Simulation summary

- In2CuSn (space group P2_1/m, No. 11): DFT-PBEsol density 7.915 g/cm³, mean distance to the nearest neighbour 2.752 Å, lattice constant a 5.284 Å, lattice constant b 4.025 Å, lattice constant c 8.289 Å, β of the conventional cell 101.4 °
- Sr2TiNbO6 (space group Fm-3m, No. 225), +0.5% axial strain in the [110] direction: DFT-PBEsol density 5.510 g/cm³, mean distance to the nearest neighbour 2.133 Å, shortest distance from Nb to its first shell of neighbours 1.991 Å, longest distance from Nb to its first shell of neighbours 1.995 Å, mean transverse strain -0.137 %